crystal  space group  case  method  remark  near-Fermi-level density of states (DOS, window half-width ≈ 0.4 eV) [states/eV per atom]
trigonal La3FeGa3Ge2  P31m  -  HSE12s  -  0.362
beta1-Cu3Al  Fm-3m  -  vdW-DF3-opt1  -  0.271
tetragonal YPd5Ga  P4/mmm  substitutional tin impurity at the gallium site, 1/4 substitution  HISS  -  0.204
Sc4As3Se  Pm-3m  neutral Se interstitial, 32-atom cell  DFT (PBEsol)  -  0.246
tetragonal Ta3Pd2  I4/mmm  substitutional gold impurity at the palladium site, 10% Au-doped  r2SCAN+SOC  -  0.682
monoclinic Hf6Fe5Ni  C2/m  -  hybrid DFT (HSE06)  -  0.391
tetragonal In2CuCl2Br2  I4/mmm  -  DFT (r2SCAN)  -  0.475
monoclinic ZrTaSn2Se8  P2/m  neutral tin-site vacancy, 36-site supercell  r2SCAN+D3(BJ)  doubtful: the cell, or its vacuum, may be too small for this result  0.197
tetragonal Hf7TiC8  P4/mmm  neutral carbon-site vacancy (site 2 of 4), 32-site supercell  AM05  -  0.190
trigonal InAl5P3As3  P3m1  neutral antisite phosphorus on the arsenic sublattice (site 1 of 3), 36-site supercell  hybrid DFT (HSE06)  -  0.163
L12 VCo3  -  -  hybrid DFT (HSE06)  -  0.363
rhombohedral La2Ru3Ni  R-3m  -  r2SCAN+rVV10  -  0.839